Simulation summary

Within r²SCAN, O6 Sn1 Ti2 [C2, #5] ((001)-plane biaxial strain: -1%) is found to have a maximum distance from O to its first-shell neighbors of 1.945 Å and a relative change in the (001) interplanar spacing of 0.033 %.

KLaHfTiO6 [Pmm2] (+1.2% biaxial strain in the (100) plane) was studied in PBEsol, where its maximum distance from O to its first-shell neighbors equals 2.160 Å and its relative change in the (100) interplanar spacing equals -0.662 %.

HT-clinoenstatite magnesium metasilicate (uniaxial [100] strain of +1%) was studied in PBE, where its maximum distance from O to its first-shell neighbors equals 1.683 Å and its average Poisson strain equals -0.299 %.

Within PBEsol, O8 Si1 Ti3 [Cmmm, #65] is found to have a maximum distance from O to its first-shell neighbors of 1.978 Å.

β-lithium metatitanate ((100)-plane biaxial strain: +2%) was studied in PBE, where its maximum distance from O to its first-shell neighbors equals 2.316 Å and its relative change in the (100) interplanar spacing equals -1.304 %.

Ca1 O6 Sr1 Zr2 [Imm2, #44] (pressurized to 20 GPa) was studied in LDA, where its maximum distance from O to its first-shell neighbors equals 2.210 Å and its volumetric strain equals -9.127 %.

Within PBEsol, Cu2TlSe2O10 [C2/m] (-3% biaxial strain in the (001) plane) is found to have a maximum distance from O to its first-shell neighbors of 1.893 Å.

Within PBE, TiWO5 [Amm2] (+3% uniaxial strain along [001]) is found to have a maximum distance from O to its first-shell neighbors of 2.095 Å and an average Poisson strain of -0.681 %.

Nb1 O4 Ru1 [Cmmm, #65] (pressurized to 5 GPa) was studied in PBE, where its maximum distance from O to its first-shell neighbors equals 2.022 Å and its volumetric strain equals -2.474 %.

Zn4S3O [Cm] (+1.2% biaxial strain in the (010) plane) was studied in PBEsol, where its maximum distance from O to its first-shell neighbors equals 2.116 Å and its relative change in the (010) interplanar spacing equals -1.044 %.

Within PBEsol, ScTaO4 [Pnc2] is found to have a maximum distance from O to its first-shell neighbors of 2.148 Å.

VO2 (vanadium(IV) oxide) [Pmc21, #26] (pressurized to 3 GPa) was studied in PBE (remark: not the ground state; doubtful: the cells may differ in a second way, such as a distortion that only some of them made, so their differences needn't come from the stated change), where its maximum distance from O to its first-shell neighbors equals 1.979 Å and its volumetric strain equals -4.541 %.

AlNbO4 [Cmmm] was studied in PBE, where its maximum distance from O to its first-shell neighbors equals 1.996 Å.

Within r²SCAN, Hf1 Mo2 O8 Ti1 [P2/m, #10] (uniaxial [001] strain of +1%) is found to have a maximum distance from O to its first-shell neighbors of 2.098 Å and an average Poisson strain of -0.383 %.

Nb1 O5 Ta1 [Pmn21, #31] was studied in PBEsol, where its maximum distance from O to its first-shell neighbors equals 2.217 Å.

Ta2O5 (ditantalum pentoxide) [Cmmm, #65] (uniaxial [001] strain of -1.6%) was studied in PBE, where its maximum distance from O to its first-shell neighbors equals 2.233 Å and its average Poisson strain equals 0.118 %.

Within PBE, Be1 Co2 O3 [Imm2, #44] ((001)-plane biaxial strain: -1%) is found to have a maximum distance from O to its first-shell neighbors of 1.702 Å and a relative change in the (001) interplanar spacing of 1.376 %.

Ge1 O8 Si1 Sn2 [C2, #5] (uniaxial [100] strain of +3%) was studied in PBEsol, where its maximum distance from O to its first-shell neighbors equals 1.964 Å.

SnWO5 [Pm] (at 5 GPa) was studied in PBE, where its maximum distance from O to its first-shell neighbors equals 2.178 Å and its volumetric strain equals -5.357 %.

Bi2 Mg1 O5 [Cmcm, #63] was studied in PBEsol, where its maximum distance from O to its first-shell neighbors equals 2.465 Å.

Within PBEsol, Ga3 O6 Sc1 [Cm, #8] ((001)-plane biaxial strain: +2%) is found to have a maximum distance from O to its first-shell neighbors of 2.179 Å and a relative change in the (001) interplanar spacing of -1.200 %.

Mg1 O2 Zn1 [Pmma, #51] ((100)-plane biaxial strain: +1%) was studied in PBE+D3(BJ), where its maximum distance from O to its first-shell neighbors equals 2.140 Å and its relative change in the (100) interplanar spacing equals -0.890 %.

Within LDA, columbite calcium metaniobate ((001)-plane biaxial strain: +1.5%) is found to have a maximum distance from O to its first-shell neighbors of 2.057 Å and a relative change in the (001) interplanar spacing of -1.093 %.

Within PBE, O6 Si2 Ti1 [C2, #5] ((001)-plane biaxial strain: -0.75%) is found to have a maximum distance from O to its first-shell neighbors of 1.817 Å and a relative change in the (001) interplanar spacing of 0.178 %.